crystal & case & theory & remark & barrier to long-range migration in 3D [eV] \\
\hline
garnet Al$_{5}$O$_{12}$Y$_{3}$ & diffusion of interstitial carbon, -2 charge state & HSE & this method missed its lab check & 1.39 \\